Computed values

At the r2SCAN+rVV10 level, PH3 adsorbed on the clean, buckled-dimer Ge(100)-p(2×2) surface (coverage 0.78 per nm², intact) shows a shortest P_ads–Ge_surf bond distance of 2.39 angstrom and a largest change in P-H bond length on adsorption of -0.010 angstrom.